wurtzite AlN, Hg dopant on an Al site, charge +1, spin 1, about Cs symmetry, nucleus: Al with 4 N at 1.88 to 1.90 Å, 1.9 Å from the atom with the most spin by PBEsol on HSE06 geometries => ²⁷Al nuclear quadrupole coupling constant (NQCC) 3.89 MHz, Voronoi spin population of the atom 0.002 electrons